Calculated properties

amorphous InGaZnO4, H on metal at interstitial H (charge -1) | HSE06 on r2SCAN geometries (remark: such values missed their lab check, which had only other elements; a learned potential made the glass; some sites aren't minima in HSE06; some sites include a lasting rearrangement of the glass; most sites probably have a lower form) | size of the quadrupole coupling C_Q of ²H (mean over the 9 sites where it's bonded to 2 In): 0.060 MHz | size of the quadrupole coupling C_Q of ²H (mean over the 7 sites where it's bonded to 1 In and 1 Ga): 0.062 MHz | size of the quadrupole coupling C_Q of ²H (mean over the 12 sites where it's bonded to 1 In and 1 Zn): 0.065 MHz | size of the quadrupole coupling C_Q of ²H (mean over the 10 sites where it's bonded to 2 Zn): 0.066 MHz